Computed values

We ran HSE06@PBE on the BaSSe(010) surface (space group Cc) (4.9 Å thick layer) and found that its ionization potential is 5.93 eV.